When tetragonal V2CoNiSi2 in P-4m2, no. 115 (ε_biax = +0.5% in the (001) plane) is calculated with optB88-vdW, the DOS within ~0.2 eV of EF is 1.069 states/eV per atom and the largest local magnetic moment (spin contribution) is 0.299 μB. When orthorhombic In3Se in Imm2, no. 44 (in the unit cell of In3Te) is calculated with r2SCAN, the DOS within ~0.2 eV of EF is 0.326 states/eV per atom and the mean magnitude of the group velocity on the Fermi surface is 8.702 10⁵ m/s. When TiVN2 in R-3m is calculated with r2SCAN, the DOS within ~0.2 eV of EF is 0.531 states/eV per atom and the mean magnitude of the group velocity on the Fermi surface is 4.717 10⁵ m/s. When VTl2F4 in I4/mmm is calculated with r2SCAN, the DOS within ~0.2 eV of EF is 0.166 states/eV per atom, the spin polarization around the Fermi energy is 81.32 % and the largest local magnetic moment (spin contribution) is 2.643 μB. When tetragonal Ta2Se in P4/nmm, no. 129 ((001) in-plane biaxial strain of -3%, no out-of-plane cell relaxation) is calculated with rVV10, the DOS within ~0.2 eV of EF is 0.751 states/eV per atom, the energy difference ΔE with respect to the unstrained lattice is 38.15 meV atom⁻¹ and the average in-plane stress (tensile positive) is -11.00 GPa. We ran mBEEF on monoclinic Zr2S2SeTe in Cm, no. 8 (at 1 GPa) and found that its DOS within ~0.2 eV of EF is 0.077 states/eV per atom. When AuBi in P63/mmc is calculated with WC, the DOS within ~0.2 eV of EF is 0.388 states/eV per atom. When monoclinic Pd2AuIn4 in C2/m, no. 12 is calculated with vdW-DF3-opt1, the DOS within ~0.2 eV of EF is 0.402 states/eV per atom. We ran PBEsol on Pd8TeS in P-4 (+3% shear strain between [110] and [001]) and found that its DOS within ~0.2 eV of EF is 0.467 states/eV per atom, its energy difference ΔE with respect to the unstrained lattice is 1.964 meV atom⁻¹ and its σ_shear is 1.327 GPa. When monoclinic LaYAg3Zn in Cm, no. 8 (ε_biax = +2% in the (100) plane) is calculated with WC, the DOS within ~0.2 eV of EF is 0.763 states/eV per atom. When FePd4Ni4 in C2/m (+2% biaxial strain in the (100) plane) is calculated with PBEsol, the DOS within ~0.2 eV of EF is 1.181 states/eV per atom, the spin polarization around the Fermi energy is -73.50 %, the largest local magnetic moment (spin contribution) is 3.165 μB, the energy difference ΔE with respect to the unstrained lattice is 11.43 meV atom⁻¹ and the average in-plane stress (tensile positive) is 6.996 GPa. When PbHgSSe in P2/m is calculated with PBEsol, the DOS within ~0.2 eV of EF is 0.246 states/eV per atom. When Heusler MnCu2Sb is calculated with LDA, the DOS within ~0.2 eV of EF is 0.505 states/eV per atom, the mean magnitude of the group velocity on the Fermi surface is 4.207 10⁵ m/s, the spin polarization around the Fermi energy is -47.11 % and the largest local magnetic moment (spin contribution) is 3.477 μB. We ran PBEsol on hexagonal ScRhGe in P-62m, no. 189 (+1.6% [11-20] uniaxial strain) and found that its DOS within ~0.2 eV of EF is 0.429 states/eV per atom, its energy difference ΔE with respect to the unstrained lattice is 2.415 meV atom⁻¹ and its σ (uniaxial, tension positive) is 3.002 GPa. When trigonal AuPd2CuSn2 in P3m1, no. 156 (+1% [1-100] uniaxial strain) is calculated with WC, the DOS within ~0.2 eV of EF is 0.327 states/eV per atom. When Li2CdIn in F-43m is calculated with LDA, the DOS within ~0.2 eV of EF is 0.241 states/eV per atom and the mean magnitude of the group velocity on the Fermi surface is 11.28 10⁵ m/s.